Task: estimate the DFT-PBEsol result for IrCo (C2/m).
Answer: N(E) within ~0.2 eV of E$_{F}$ 1.277 states/eV per atom, average band velocity magnitude at E$_{F}$ 3.570 10⁵ m/s, spin polarization ratio near the Fermi energy -13.00 % and largest atomic spin magnetic moment 0.944 μ_B

Q: What does DFT-PBEsol give for the (0001) surface of hcp Ge (P63/mmc) (10.0 Å film)?
A: The N(E) within ~0.2 eV of E$_{F}$ is 0.478 states/eV per atom.